Computed values

trigonal Pt2Se6Zr [No. 164], zirconium-site vanadium, 1 of 4 replaced by rev-vdW-DF2 -> substitution energy 2.4 eV
orthorhombic Pd2Ta [No. 71], palladium-site tin (SnPd), 1 of 18 replaced by PBEsol -> substitution energy 0.5 eV
delafossite AgInO2, silver-site selenium (SeAg), 1 of 16 replaced by LDA (remark: doubtful: it includes the strain energy of another functional's geometry) -> substitution energy 0.5 eV
rhombohedral Au2PdSn3 [No. 167], palladium-site silver (AgPd), 1 of 4 replaced by PET-OMat-S (machine-learned potential) -> substitution energy 0.9 eV
tetragonal Nb5Te4 [No. 87], niobium-site cadmium (CdNb) (12-fold site), 1 of 15 replaced by rMS-RPBEl (remark: doubtful: it includes the strain energy of another functional's geometry) -> substitution energy 2.0 eV
orthorhombic Au4Ge3MgSr2 [No. 21], germanium-site tin (SnGe) (4-fold site), 1 of 9 replaced by vdW-DF-cx (remark: doubtful: it includes the strain energy of another functional's geometry) -> substitution energy -0.2 eV
tetragonal Pd9Sc2Te [No. 123], tellurium-site phosphorus (PTe), 1 of 4 replaced by PET-OMAD-S (machine-learned potential) -> substitution energy -0.1 eV
cubic Co7Ge6Ti4 [No. 229], cobalt-site gallium (GaCo) (6-fold site), 1 of 14 replaced by PBEsol -> substitution energy 3.3 eV
cubic AgAsBr6Fr2 [No. 225], francium-site cesium (CsFr), 1 of 8 replaced by PET-MAD-S 1.6 (machine-learned potential) -> substitution energy 0.0 eV
C2Ti3Zn MAX phase, titanium-site zirconium (ZrTi) (3-fold site), 1 of 24 replaced by PBEsol -> substitution energy 0.3 eV
cubic CmO2 [No. 225], Cm-site indium (InCm), 1 of 8 replaced by PBEsol -> substitution energy 5.7 eV
GdNbO4 [C2/c], Au substituting for Nb, 1 in 4 by HSE06 -> substitution energy 12.9 eV
rhombohedral PtSSe [No. 166], platinum-site rhodium (RhPt), 1 of 8 replaced by LDA (remark: doubtful: it includes the strain energy of another functional's geometry) -> substitution energy -0.3 eV
ZrTaIr2 [P4/mmm], Co substituting for Ir, 1 in 16 by AM05 (remark: doubtful: it includes the strain energy of another functional's geometry) -> substitution energy 1.0 eV
Cu5Sb [C2/m], Bi substituting for Sb, 1 in 6 by r2SCAN -> substitution energy 0.8 eV
hexagonal Au2BaSn [No. 194], tin-site indium (InSn), 1 of 8 replaced by MACE-MPA-0 (machine-learned potential) -> substitution energy 0.1 eV